First-principles data

compound; system; functional; remark; outward kinetic energy left to the MoH4 once it has escaped (estimated after a recoil of 6.639 eV) [eV]; outward kinetic energy left to the MoH4 once it has escaped (estimated after a recoil of 6.929 eV) [eV]; outward kinetic energy left to the MoH4 once it has escaped (estimated after a recoil of 10.4 eV) [eV]
H/Mo(110) at a coverage of 28.6 atoms/nm²; recoil ejection of MoH2 from the surface, collective outward surface-normal kick of MoH2, 6 Mo-Mo and 5 Mo-H substrate bonds, Mo 1.59 Å below the highest atom, 0.84 nm² cell, 0 K; r2SCAN molecular dynamics; not checked against measurements; 0.43; 0.78; 4.28